{"compound": "BaMgF₄", "space_group": "Cmc2₁", "method": "r²SCAN", "remark": "signs depend on the cell's orientation", "piezoelectric coefficient e15 [C/m²]": 0.02, "piezoelectric coefficient e24 [C/m²]": 0.55, "piezoelectric coefficient e31 [C/m²]": -0.01, "piezoelectric coefficient e32 [C/m²]": -0.26, "piezoelectric coefficient e33 [C/m²]": -0.66}
{"compound": "SrBi2Nb2O9", "space_group": "Cmc21", "method": "r²SCAN", "remark": "signs depend on the cell's orientation", "EO coefficient r33 [pm/V]": 21.8, "EO coefficient r23 [pm/V]": 15.9, "EO coefficient r42 [pm/V]": 15.5, "EO coefficient r51 [pm/V]": 13.0, "EO coefficient r13 [pm/V]": 5.26}